r2SCAN predicts that CaZnGeO₄ (I4̄, #82) has a net magnetic moment μ of 0.00 μB/atom.